First-principles data

Formula; Case; Method; Remark; Vertical level above valence band of amorphous HfO2 (charge +1 to +2) [eV]; Relaxation energy after the vertical transition (charge +1 to +2) [eV]; Mass-weighted displacement ΔQ between the charge states (+2/+1) [amu^½ Å]
an O vacancy near the interface of amorphous HfO2 on amorphous Al2O3; 0.9 Å into the amorphous Al2O3 from interface 1, at a site bonded to 2 Al + 1 Hf; HSE06; "one site in one model; a metastable level; a lower structure may be missing; this method missed its lab check; includes rebonding"; 1.29; 2.67; 16.1